First-principles data

rearranged F,NH-containing a-Si3N4 surface after adsorption of 0.9 HF molecules per nm², removal of one surface atom as SiF4(g), 1.16 nm² cell; HSE06//r²SCAN+rVV10 (remark: not checked against measurements; a rebuilt layer, which a real surface needn't reach; an upper bound; one patch of a glass that a learned potential made); E_removal (easiest site found, any ligands from the surface) 6.63 eV
a-InGaZnO (In:Ga:Zn = 1:1:4), Zn atom (bonded to 5 O; 3.80 Å from the defect) at interstitial H (charge -1; as a hydroxyl; nearest metals Zn at 2.5 Å, Zn at 2.7 Å, Zn at 2.8 Å, Zn at 2.8 Å and Ga at 3.0 Å); DFT-r2SCAN (remark: such values missed their lab check; a learned potential made the glass; metals trap two of the electrons, and in HSE06 such forms are almost never as stable as charge +1); ⁶⁷Zn NMR quadrupolar coupling parameter C_Q 27.0 MHz; η (EFG) 0.55